Calculated properties

With PBEsol, we obtain for ScAsO$_{3}$ (space group R3m, no. 160) a lowest zone-center optical phonon frequency (negative if imaginary) of 163.2 cm-1, a mean clamped-ion dielectric constant of 4.105, a long-wavelength index of refraction (isotropic average) of 2.026 and a birefringence Δn (n$_{e}$ − n$_{o}$) of -0.139.
Calculations on KZnBi (space group P4/nmm, no. 129) with optB88-vdW yield a lowest zone-center optical phonon frequency (negative if imaginary) of 29.20 cm-1.
With PET-OMAD-S (machine-learned potential), we obtain for YLuC$_{3}$N$_{6}$ (space group Cm, no. 8) a lowest zone-center optical phonon frequency (negative if imaginary) of 90.14 cm-1.
With rVV10, we obtain for C$_{13}$H$_{10}$N$_{4}$S$_{5}$ (space group C2, no. 5) (at 1 GPa) a lowest zone-center optical phonon frequency (negative if imaginary) of -29.54 cm-1.
Calculations on Hf$_{3}$TiPd$_{12}$ (space group P$\bar{3}$m1, no. 164) with SevenNet-0 (machine-learned potential) yield a lowest zone-center optical phonon frequency (negative if imaginary) of 33.02 cm-1.
With r2SCAN, we obtain for FePd3Ni4 (space group I4/mmm) a lowest zone-center optical phonon frequency (negative if imaginary) of 111.6 cm-1.
Calculations on FePtNiSi3 (space group Pmm2) with PBEsol yield a lowest zone-center optical phonon frequency (negative if imaginary) of 104.0 cm-1.
With PET-OMat-S (machine-learned potential), we obtain for Pt$_{6}$PbAl (space group P4/mmm, no. 123) a lowest zone-center optical phonon frequency (negative if imaginary) of 51.88 cm-1.
With PBEsol, we obtain for CdPb$_{2}$SnS$_{4}$ (space group C2/m, no. 12) a lowest zone-center optical phonon frequency (negative if imaginary) of 51.74 cm-1.
Calculations on tetragonal BaTiO$_{3}$ with r²SCAN+D3(BJ)-ATM yield a lowest zone-center optical phonon frequency (negative if imaginary) of -123.9 cm-1, a mean clamped-ion dielectric constant of 5.517, a long-wavelength index of refraction (isotropic average) of 2.349 and a birefringence Δn (n$_{e}$ − n$_{o}$) of -0.139. Experiment gives BaTiO3 (P4mm) an electronic permittivity of 5.4, a refractive index of 2.4 (average index) and a size of the birefringence of 0.056 (single crystal, at 546 nm, 298 K).
Calculations on HfZrO$_{4}$ (space group P$\bar{4}$m2, no. 115) (+2.4% (001) biaxial strain, out-of-plane dimension fixed) with PBEsol yield a lowest zone-center optical phonon frequency (negative if imaginary) of -46.64 cm-1, a mean clamped-ion dielectric constant of 5.382, a long-wavelength index of refraction (isotropic average) of 2.320 and a birefringence Δn (n$_{e}$ − n$_{o}$) of -0.174.
With PBEsol, we obtain for B2 AgSc (-1% (001) biaxial strain) a lowest zone-center optical phonon frequency (negative if imaginary) of 168.8 cm-1.
With r2SCAN, we obtain for La4InSbSe2 (space group P2/m) a lowest zone-center optical phonon frequency (negative if imaginary) of 62.24 cm-1.
Calculations on Cs$_{2}$PbZn$_{2}$S$_{4}$ (space group C2/m, no. 12) with PET-OMat-S (machine-learned potential) yield a lowest zone-center optical phonon frequency (negative if imaginary) of 38.75 cm-1.
With PBEsol, we obtain for TaCo$_{4}$Al$_{5}$ (space group P4/mmm, no. 123) a lowest zone-center optical phonon frequency (negative if imaginary) of 83.64 cm-1.
With MACE-MPA-0 (machine-learned potential), we obtain for SrCd4O5 (space group C2/m) a lowest zone-center optical phonon frequency (negative if imaginary) of 78.56 cm-1.
With PBEsol, we obtain for Pd$_{2}$P (space group Cmc2$_{1}$, no. 36) a lowest zone-center optical phonon frequency (negative if imaginary) of 55.18 cm-1.
With PET-OMat-S (machine-learned potential), we obtain for RbBiV$_{2}$O$_{6}$ (space group I$\bar{4}$2m, no. 121) a lowest zone-center optical phonon frequency (negative if imaginary) of -621.4 cm-1.
With PET-MAD-S 1.6 (machine-learned potential), we obtain for Cd3PtGa3Ge2 (space group P-62m) a lowest zone-center optical phonon frequency (negative if imaginary) of 49.67 cm-1.
Calculations on WAu$_{5}$Pd$_{2}$ (space group Fmmm, no. 69) with MACE-MPA-0 (machine-learned potential) yield a lowest zone-center optical phonon frequency (negative if imaginary) of 40.91 cm-1.
Calculations on Co$_{4}$Pd$_{4}$PtRu$_{4}$ (space group I4/m, no. 87) with PET-OMat-S (machine-learned potential) yield a lowest zone-center optical phonon frequency (negative if imaginary) of 78.96 cm-1.
Calculations on ThBi (space group P63/mmc) with SOGGA11 yield a lowest zone-center optical phonon frequency (negative if imaginary) of 83.06 cm-1.
With HSE06, we obtain for WRu$_{3}$CoSi$_{5}$ (space group P4mm, no. 99) a lowest zone-center optical phonon frequency (negative if imaginary) of 56.84 cm-1.
Calculations on C$_{10}$H$_{14}$O$_{4}$Pt (space group P$\bar{1}$, no. 2) with r²SCAN+D3(BJ) yield a lowest zone-center optical phonon frequency (negative if imaginary) of 57.44 cm-1.